* TiRhAl (P63/mmc): DFT-PBEsol bulk modulus 173 GPa
* CaLuS2 (P4/mmm): DFT (LDA) bulk modulus 95 GPa
* YCo3NiSn (P2/m): DFT-PBEsol bulk modulus 138 GPa
* La6Sb3Se2S (C2/m): DFT-PBEsol bulk modulus 66 GPa
* intermetallic Ni2CuMg3 (P-3m1): DFT-HSE06 bulk modulus 84 GPa
* intermetallic VPd2Ag (P4/mmm): PET-OMat-S (machine-learned potential) bulk modulus 133 GPa
* barium silver phosphide BaAgP (P-6m2): DFT-r2SCAN bulk modulus 56 GPa
* intermetallic TiPdAl5 (P4/mmm): SevenNet-0 (machine-learned potential) bulk modulus 107 GPa
* ordered GaSe0.25S0.75 (Cm): rVV10 bulk modulus 34 GPa
* ordered Na0.5Li0.5NbO2 (P-3m1), superlattice with a 1 + 1 repeat: DFT-PBEsol bulk modulus 162 GPa
* niobium vanadium nitride NbVN2 (Pmm2), superlattice with a 1 + 1 repeat: DFT-PBEsol bulk modulus 339 GPa
* PbB2HfS6 (R-3): DFT-PBEsol bulk modulus 59 GPa
* ordered ScP0.5As0.5 (R-3m): DFT-r2SCAN bulk modulus 97 GPa
* intermetallic TiTa4 (R-3m): DFT-HSE06 bulk modulus 184 GPa
* MgAsPN4 (Cc): PET-MAD-S 1.6 (machine-learned potential) bulk modulus 98 GPa
* ordered Rb0.5K0.5CdAs (P4mm): DFT-PBEsol bulk modulus 27 GPa